We ran r2SCAN+rVV10 on the band of the O-H stretch of OH bonded to Hf (the highest in wavenumber of 3 such; one mode per cell) at the reacting site after the step O-Hf(NEtMe)(OH)2* + H2O → O-Hf(OH)3* + HNEtMe (earlier: Hf(NEtMe)4 binds at O-H and loses NEtMe as HNEtMe, then H2O replaces the grafted group's NEtMe with OH, releasing HNEtMe (twice)) on (101)-oriented alpha-cristobalite SiO₂ with 4.9 Q3 Si-OH surface sites per nm² (cell area 1.6 nm²) (remark: the product may have lower forms) and found that its d_avg of the bonds involved in the stretching mode is 0.954 Å and its Cartesian force constant of the bonded pair projected onto the bond axis is 53.3 eV/Å².